First-principles data

At the r2SCAN+rVV10 level, the reaction O-H* + Hf(NO3)4 → O-Hf(NO3)3* + HNO3 at a full inhibitor layer of acetylacetone (enol) (bound by Hacac + OH* → C5H7O2* + H2O; 3.3 per nm²) on amorphous HfO₂ with 6.7 OH/nm² (lateral cell area: 1.19 nm²) (remark: one patch of a glass that a learned potential made; the inhibitors move aside, over an unknown barrier) shows a q_Bader of the reacting H atom at the transition state of 0.64 e and a q_Bader of the reacting Hf atom at the transition state of 2.72 e.

According to r2SCAN+rVV10, the reaction [C6H5N]H* + Ta(NtBu)(NMe2)3 → [C6H5N]Ta(NtBu)(NMe2)2* + HNMe2 (Ta(NtBu)(NMe2)3 = (tert-butylimido)tris(dimethylamido)tantalum) at a full inhibitor layer of aniline (bound by aniline → C6H6N* + ½ H2; 2.7 per nm²) on bare W(110) surface (lateral cell area: 1.48 nm²) has a q_Bader of the reacting H atom at the transition state of 0.43 e and a q_Bader of the reacting Ta atom at the transition state of 2.45 e.